Calculated properties

optB88-vdW//rev-vdW-DF2 gives CH3 on Si-terminated IrSi(011) (cell axes b < a < c) pre-covered with 8.9 Cl/nm² (1.57 nm² cell) (remark: the same calculation in rev-vdW-DF2 missed its lab check on clean surfaces) a binding energy to the surface (negative if bound) of -1.92 eV and an adsorption energy difference from the bare surface (positive if weaker) of 0.74 eV.
rev-vdW-DF2 gives MoCl5 on Si-precovered Mo(321) (5.4 Si/nm²) (1.11 nm² cell) (remark: this method missed its lab check on clean surfaces; an adsorbed state may be short-lived; it may split as it lands) a binding energy to the surface (negative if bound) of -4.22 eV.
RPBE//rev-vdW-DF2 gives Al(CH3)F2* on Al/Ru-terminated RuAl(110) (remark: the same calculation in rev-vdW-DF2 missed its lab check) a binding energy to the surface (negative if bound) of -0.81 eV and a formation energy referenced to solid Al and gas-phase CH4, HF and H2 of -2.69 eV.
optB88-vdW//rev-vdW-DF2 gives CH3CH2I* on PF3-precovered Ru(0001), 2.9 PF3 nm⁻² (1.02 nm² cell) (remark: the same calculation in rev-vdW-DF2 missed its lab check on clean surfaces) a binding energy to the surface (negative if bound) of -1.59 eV and an adsorption energy difference from the bare surface (positive if weaker) of -0.19 eV.
optB88-vdW//rev-vdW-DF2 gives RhCl(PF3)2 on Zn-precovered Rh(111) (15.9 Zn/nm²) (1.57 nm² cell) (remark: the same calculation in rev-vdW-DF2 missed its lab check on clean surfaces; it may split as it lands) a binding energy to the surface (negative if bound) of -2.76 eV and an adsorption energy difference from the bare surface (positive if weaker) of 0.63 eV.
RPBE//rev-vdW-DF2 predicts that SiH2I2 adsorbed on Si-terminated CoSi2(111) precovered with 3.4 (EtCp) per nm² (1.49 nm² cell) (remark: the same calculation in rev-vdW-DF2 missed its lab check on clean surfaces; the layer has a lower arrangement that the search missed) has a binding energy to the surface (negative if bound) of 0.32 eV.
RPBE//rev-vdW-DF2 gives CH3 on CoSi(100) (Co/Si termination) precovered by 1,4-diisopropyl-1,4-diazabutadiene at 0.6 per nm² (1.56 nm² cell, iPr-dad: 1,4-diisopropyl-1,4-diazabutadiene) (remark: the same calculation in rev-vdW-DF2 missed its lab check on clean surfaces) a binding energy to the surface (negative if bound) of -1.74 eV.
HSE06-D3//r2SCAN+rVV10 gives MoF6 adsorbed on fluorinated anatase TiO2(101), with 5.2 terminal F and 5.2 bridging F per nm² (coverage 0.86 per nm², intact) (remark: not checked against measurements) a ΔE_ads (negative means binding) of -0.38 eV.
RPBE//rev-vdW-DF2 gives adsorbed SiH3Cl on the Si-terminated (10-12) surface of NbSi2 at a preadsorbed Si coverage of 13.7 atoms nm⁻² (1.53 nm² cell) (remark: the same calculation in rev-vdW-DF2 missed its lab check on clean surfaces; the layer has a lower arrangement that the search missed) a binding energy to the surface (negative if bound) of 0.19 eV.
rev-vdW-DF2//r2SCAN+rVV10 predicts that InMe3 adsorbed on hydroxylated MgO(111), with 13.1 bridging OH per nm² (coverage 1.09 per nm², intact) (remark: not checked against measurements) has a ΔE_ads (negative means binding) of -0.93 eV.
RPBE-D3//r2SCAN+rVV10 predicts that CF2 adsorbed on Ge(111), with one H on each top Ge atom (coverage 0.80 per nm², intact) (remark: not checked against measurements; at best metastable, as a reacted form is lower in r2SCAN+rVV10) has a ΔE_ads (negative means binding) of -0.25 eV.
optB88-vdW//rev-vdW-DF2 predicts that NiCp(NO) adsorbed on Ni-terminated δ-Ni2Si(100) (axes b < a < c) precovered with 22.9 Ni per nm² (1.05 nm² cell) (remark: the same calculation in rev-vdW-DF2 missed its lab check on clean surfaces) has a binding energy to the surface (negative if bound) of -3.73 eV.
rev-vdW-DF2//r2SCAN+rVV10 gives iPrOH adsorbed on hydroxylated wurtzite ZnO(0001), with 5.6 bridging OH per nm² (coverage 0.92 per nm², intact) (remark: not checked against measurements; the slab has an unscreened polarization field; at best metastable, as a reacted form is lower in r2SCAN+rVV10; a bond of the surface opens) a ΔE_ads (negative means binding) of -1.11 eV.
rev-vdW-DF2 gives Si3H8 on NiSi(111) (Ni/Si termination) precovered by 1,4-diisopropyl-1,4-diazabutadiene at 0.6 per nm² (1.54 nm² cell, iPr-dad: 1,4-diisopropyl-1,4-diazabutadiene) (remark: this method missed its lab check on clean surfaces; an adsorbed state may be short-lived) a binding energy to the surface (negative if bound) of -0.65 eV.
rev-vdW-DF2 gives CH3/Ir(211) (methylcyclopentadienyl precoverage 1.6 nm⁻²) (1.82 nm² cell) (remark: this method missed its lab check on clean surfaces) a binding energy to the surface (negative if bound) of -2.60 eV.
HSE06-D3//r2SCAN+rVV10 predicts that InMe3 adsorbed on AlN(10-10), with one NH2 on each top Al and one H on each top N (coverage 1.08 per nm², intact) (remark: not checked against measurements) has a ΔE_ads (negative means binding) of -1.12 eV.